DFT results

- film of YGe(010) on CuBSe2(110): r2SCAN+rVV10 (remark: this method failed a lab check: work of separation) work of separation 1.07 J/m²
- film of Sb2Se3(100) on SrHfO3(001): r2SCAN+rVV10 work of separation 0.59 J/m², shortest distance across 2.12 Å, interface dipole 0.42 eV
- film of ScPdSb(110) on InAs(110): r2SCAN+rVV10 work of separation 1.75 J/m², shortest distance across 2.58 Å, interface dipole 0.01 eV
- film of Pt2Si(112) on InGaSb2(100) [zincblende (110)]: r2SCAN+rVV10 (remark: this method failed a lab check: work of separation) work of separation 1.61 J/m²
- Pm-3m Ni3Si(110) on Pnma Cd2GeAs4(001): r2SCAN+rVV10 (remark: this method failed a lab check: work of separation) work of separation 2.55 J/m²
- Ag(111) deposited on Si-terminated CoSi(111) (FeSi structure): r2SCAN+rVV10 work of separation 2.42 J/m², work of adhesion (at most twice the metal's surface energy) 2.42 J/m², contact angle 18 degrees, spacing 1.58 Å
- film of NbGe2(0001) on ZrSiS(001): r2SCAN+rVV10 work of separation 1.03 J/m², shortest distance across 2.54 Å, contact potential -0.48 eV
- film of Zr5Te6(10-11) on Ba2ZrO4(001): r2SCAN+rVV10 (remark: this method failed a lab check: work of separation) work of separation 0.61 J/m²
- Pm-3m KNiF3(100) on F-43m AlP(100): r2SCAN+rVV10 work of separation 1.50 J/m², shortest distance across 1.77 Å, interface dipole -0.10 eV
- Pb(001) deposited on RuB2(110) (ruthenium diboride structure): r2SCAN+rVV10 work of separation 1.53 J/m², work of adhesion (at most twice the metal's surface energy) 0.93 J/m², contact angle 0 degrees, spacing 2.23 Å
- Pd(111) deposited on W2C(101) (ζ-Fe2N structure): r2SCAN+rVV10 work of separation 4.16 J/m², work of adhesion (at most twice the metal's surface energy) 3.78 J/m², contact angle 0 degrees, spacing 1.91 Å
- film of tetragonal GeO2(100) on Mg2NF(001): r2SCAN+rVV10 work of separation 1.12 J/m², shortest distance across 1.88 Å, interface dipole 2.56 eV
- film of ErSb(100) on Ni3Sn4(001): r2SCAN+rVV10 work of separation 1.25 J/m², shortest distance across 2.60 Å, contact potential -0.30 eV
- Pbca HfO2(010) on Fm-3m SrTe(100): r2SCAN+rVV10 work of separation 0.89 J/m², shortest distance across 2.38 Å, interface dipole 1.14 eV
- film of ScAl3N4(010) [wurtzite (11-20)] on GeSb2Te4(0001): r2SCAN+rVV10 work of separation 0.44 J/m², shortest distance across 2.91 Å, interface dipole -0.07 eV
- film of Pd2Si(11-21) on Rh(111): r2SCAN+rVV10 work of separation 4.17 J/m², shortest distance across 2.32 Å, contact potential -0.14 eV